[GFN1-xTB (tight binding)] SnGe3 (P-3m1), -1.6% biaxial strain in the (0001) plane (remark: without LO-TO splitting): highest Γ-point phonon frequency = 247 cm-1